Computed values

[DFT (PBEsol)] Ti3TlN in Pm-3m, (110) surface: surface energy = 2.1 J/m2
[phonons alone in r2SCAN, at 300 K] Pd3S4 in R-3m: mean free path of electrons at 300 K in r2SCAN, with any correction for spin-orbit coupling = 5.7 nm, phonon-limited resistivity at 300 K in r2SCAN, with any correction for spin-orbit coupling = 34.59 μΩ cm